{"compound": "V3AsTe3", "space_group": "P6_3/m", "system": "(23-51) face", "method": "r2SCAN meta-GGA", "surface formation energy [J/m2]": 0.7}
{"compound": "InNb3O9", "space_group": "P2_1", "method": "r2SCAN meta-GGA", "self-trapped hole (STH) level above E_v [eV]": 1.85, "STH binding energy [eV]": 0.692}
{"compound": "Li4MnW3O12", "space_group": "P1", "method": "r2SCAN+U", "crystal density [g/cm^3]": 6.62, "E_compound − E_competing phases [meV/atom]": 32}
{"compound": "CaTa3S6", "space_group": "P63/mcm", "method": "r2SCAN meta-GGA", "formation enthalpy [eV per atom]": -1.5}
{"compound": "YNi4Pt", "space_group": "Cmmm", "system": "(201) surface", "method": "r2SCAN meta-GGA", "surface formation energy [J/m2]": 2.0}
{"compound": "InTi3N2", "space_group": "P6_3/mmc", "method": "r2SCAN meta-GGA", "shear modulus [GPa]": 119, "Young's modulus of elasticity [GPa]": 293}
{"compound": "MgSnAsP", "space_group": "I2_12_12_1", "system": "sodium atom occupying a magnesium lattice site", "method": "the study of a defect (r2SCAN+rVV10, against HSE06's band edges)", "formation energy of the defect with the Fermi level at mid-gap, under growth conditions that favour it [eV]": 1.49}
{"compound": "CoRu11O48", "space_group": "P1", "method": "r2SCAN+rVV10", "calculated electronic band gap [eV]": 1.4}
{"compound": "Sc16InGe15O56", "space_group": "R-3m", "method": "HSE06 hybrid DFT", "calculated electronic band gap [eV]": 0.0}
{"compound": "orthorhombic Ni3Sb", "system": "(001) face, spin polarization neglected", "method": "r2SCAN meta-GGA", "surface formation energy [J/m2]": 1.1}
{"compound": "Hf2NbGe2", "space_group": "P4/mbm", "method": "r2SCAN meta-GGA", "crystal density [g/cm^3]": 10.98, "E_compound − E_competing phases [meV/atom]": -4, "atomization energy per atom [eV per atom]": 6.13, "D(E_F) [per eV per atom]": 0.36}
{"compound": "Sc2SiP", "space_group": "Cmcm", "system": "(111) surface", "method": "r2SCAN+rVV10", "surface formation energy [J/m2]": 1.2}